Simulation summary

formula; system; theory; remark; ΔH_r at 298 K [eV]
reaction Co(iPr-amd)2(g) + 12 O2(g) → Co(s) + 12 CO2(g) + 4 HCN(g) + 15 H2(g); iPr-amd: N,N'-diisopropylacetamidinate; ωB97M(2) with measured sublimation enthalpies; the same calculation in ωB97M-V missed its lab check; -40.84
the reaction Ru(tmm)(CO)3(g) + 4 O3(g) → Ru(s) + 5 CO2(g) + 2 CO(g) + 3 H2O(g); tmm: trimethylenemethane; ωB97M-V with measured sublimation enthalpies; this method missed its lab check; -33.67
reaction 1/2 [CoCl2]2(g) + 22/3 SiH2Cl2(g) → CoSi2(s) + 2/3 SiCl4(g) + 14/3 SiHCl3(g) + 5 H2(g); -; ωB97M-V with measured sublimation enthalpies and rev-vdW-DF2's formation energy of the solid; this method missed its lab check; -3.78
reaction 2 Ru(Me-amd)2(CO)2(g) + 3 SiH3N(CH3)2(g) → Ru2Si3(s) + 4 CH3NCCH2(g) + 3 CH3NCH2(g) + 4 HCN(g) + 4 CO(g) + 12 H2(g); Me-amd: N,N'-dimethylacetamidinate; ωB97M-V with measured sublimation enthalpies and rev-vdW-DF2's formation energy of the solid; this method missed its lab check; 14.45
reaction Ni(tmeda)Cl2(g) + 2 AlH3(N(CH3)3)(g) → Ni(s) + 2 AlCl(g) + 2 N(CH3)3(g) + 2 C2H2(g) + 2 HCN(g) + 8 H2(g); tmeda: tetramethylethylenediamine; CCSD(T) with measured sublimation enthalpies; -; 10.26
reaction Ti(N(CH3)2)2Cl2(g) + 2 SiH3N(CH3)2(g) → TiSi2(s) + 4 CH3NCH2(g) + 4 H2(g) + 2 HCl(g); -; CCSD(T) with measured sublimation enthalpies and rev-vdW-DF2's formation energy of the solid; -; 6.11
the reaction Mo(acac)3(g) + 3/2 CH3CH(CH3)OH(g) → Mo(s) + 3/2 CH3C(CH3)O(g) + 6 C2H4(g) + 3 CO2(g); acac: acetylacetonate; ωB97M(2) with measured sublimation enthalpies; the same calculation in ωB97M-V missed its lab check; 4.52
the reaction 7 AlH3(N(CH3)3)(g) + 4 Ti(CH3)Cl3(g) → Al3Ti(s) + 3 TiCl4(g) + 4 AlH2(CH3)(g) + 7 N(CH3)3(g) + 13/2 H2(g); -; CCSD(T) with measured sublimation enthalpies and rev-vdW-DF2's formation energy of the solid; -; 2.78
MoF6(g) + (14/3) SiH3Cl(g) ⟶ MoSi2(s) + (7/6) SiCl4(g) + (3/2) SiF4(g) + 7 H2(g); -; ωB97M(2) with measured sublimation enthalpies and rev-vdW-DF2's formation energy of the solid; the same calculation in ωB97M-V missed its lab check; -10.19
reaction 1/2 Al(C2H5)3(g) + 1/2 [Cu(Me-amd)]2(g) → Cu(s) + 1/2 Al(Me-amd)(C2H5)2(g) + 1/2 HMe-amd(g) + 1/2 C2H4(g); HMe-amd: N,N'-dimethylacetamidine, Me-amd: N,N'-dimethylacetamidinate; ωB97M(2) with measured sublimation enthalpies; the same calculation in ωB97M-V missed its lab check; -0.59
reaction 5 MoOCl4(g) + 26 SiH3Cl(g) → Mo5Si3(s) + 5 SiCl4(g) + 13 SiCl2(g) + 5 SiO(g) + 39 H2(g); -; ωB97M-V with measured sublimation enthalpies and rev-vdW-DF2's formation energy of the solid; this method missed its lab check; -1.63